| Formula | Symmetry | Case | Method | Remark | Calculated Eg^dir [eV] |
|---|---|---|---|---|---|
| SnGe3Se3Te | R3m | (11-20) surface, 8.1 Å film | HSE | - | 1.395 |
| BaSn5Te6 | C2/m | (010) facet, 20.4 Å film | r2SCAN+SOC | - | 0.464 |
| BiRb3 | - | (110) thin film, about 10 Å thick, with K for the outermost Rb | r²SCAN | doubtful: the gap is so narrow that the bands may be crossed or inverted | 0.186 |
| HfSn2S6 | C2/m | sheet, 2 layers | HSE06@PBE | - | 2.347 |
| BiGeNaTe3 | P3m1 | - | GGA-PBEsol | - | 1.083 |
| LuO6ScY2 | P2_1/c | (010) facet, 5.5 Å film | HISS | - | 5.207 |
| AgO8P3 | C2/m | (110) facet, 12.3 Å film | HISS | - | 5.303 |
| AcOPZn | P4/nmm | (100) facet, 6.1 Å film | HSE | - | 1.525 |
| IrO4Ti | - | (110) thin film, about 9 Å thick ({100} on the underlying tetragonal axes) | HSE | doubtful | 0.385 |
| Ag2GeSSe2 | Cmc2_1 | (100) facet, 12.1 Å film | DFT-LDA | - | 0.661 |
| Mo4Se7S | R3m | - | rev-vdW-DF2 | - | 1.323 |
| Br6CdSbTl | P312 | - | GGA-PBEsol | - | 2.595 |